First-principles data

Task: estimate the DFT-PBE result for Fe3GaN (#221) (remark: doubtful).
Answer: density of electronic states g(E) within roughly 0.4 eV on either side of the Fermi level 1.174 states/eV per atom